Ta4ZnB (P4/mcc, no. 124), compare: mixture by RPBE against the same mixture relaxed again -> energy in RPBE above the mixture of its competing phases 9 meV per atom
Mg2SiSe4 (Pnma, no. 62), compare: mixture by RPBE against the same mixture relaxed again -> energy in RPBE above the mixture of its competing phases 31 meV per atom
chalcopyrite BeGeP2, compare: mixture by RPBE against the same mixture relaxed again -> energy in RPBE above the mixture of its competing phases -32 meV per atom
CsLaTe2 (R-3m, no. 166), compare: mixture by RPBE against the same mixture relaxed again -> energy in RPBE above the mixture of its competing phases -130 meV per atom
Ba2MgTe3 (Pnma), compare: mixture by RPBE against the same mixture relaxed again -> energy in RPBE above the mixture of its competing phases 22 meV per atom
titanium diphosphide (TiP2) (Pnma, no. 62), compare: mixture by RPBE against the same mixture relaxed again -> energy in RPBE above the mixture of its competing phases -4 meV per atom